Computed values

Al₂B₄Hf₃ (R32), -1.6% axial strain in the [11̄00] direction; DFT-LDA; mean atomic volume 11.9 Å^3/atom
AgKO₂S₂Zn₃ (Cm); DFT-LDA (remark: doubtful: the cell and its end members may not have kept one structure); energy of mixing ΔE_mix (reference states: KAgZn₃O₄ and KAgZn₃S₄, both in space group Cm) 58.52 meV atom⁻¹
CaIrO₆Rh (P312), at the lattice parameters of BaIrRhO₆; MACE-MPA-0 (machine-learned potential); frequency of the lowest Γ-point optical mode (negative values denote imaginary frequencies) -107.6 cm-1
Co₂PdSi₂ (P4/mbm); DFT-LDA; formation energy from the elements -0.65 eV/atom